low-density a-InGaZnO₄ (ρ = 5.53 g/cm³), H atom (of a hydroxyl; nearest O at 0.970 and 2.29 Å; its O has Zn at 2.09 Å (which has 4 O), In at 2.11 Å (5 O), In at 2.27 Å (5 O)) at an O vacancy holding two H (charge +2; as one H on metal and a hydroxyl; the missing O was bonded to 1 In, 1 Ga and 1 Zn; nearest metals Zn at 1.9 Å, In at 2.1 Å, Ga at 2.7 Å, Zn at 3.4 Å and Zn at 3.4 Å)
functional: HSE06 on r2SCAN geometries
remark: such values missed their lab check, which had only other elements; a learned potential made the glass
quadrupole coupling C_Q of ²H: 0.288 MHz
field-gradient asymmetry η: 0.04